cubic perovskite RbPbF3 (Pm-3m) by r2SCAN -> atomic volume 22 Å3/atom
orthorhombic CrMoO4 (Cmmm, orthorhombic) by HSE06 -> calculated smallest direct gap 1.81 eV, mass density 5.69 g/cm³
orthorhombic Fe3VO6 (Pna2_1, orthorhombic) by r2SCAN+U -> calculated smallest direct gap 0.78 eV
LiLaTiO4 (I-4) by r2SCAN -> high-frequency dielectric constant ε_∞ (r2SCAN) 3.98
orthorhombic LiTa3B6 (Amm2, orthorhombic) by PBE -> mass density 9.35 g/cm³, energy above the convex hull of competing phases 607 meV per atom, atomisation energy per atom 6.39 eV/atom, total DOS at the Fermi energy 0.41 per eV per atom
orthorhombic AlOBr (aluminum oxide bromide) (Pmmn, orthorhombic) by HSE06 -> calculated band gap E_g 5.4 eV
cubic IrIn2 (Fm-3m, cubic) by r2SCAN -> mass density 10.93 g/cm³, atomisation energy per atom 4.26 eV/atom, total DOS at the Fermi energy 0.49 per eV per atom
monoclinic PbSeO3 (lead(II) selenite) (Pc, monoclinic) by PBE -> calculated smallest direct gap 2.78 eV [observed: PbSeO3 (P21/m): band gap = 3.17 eV]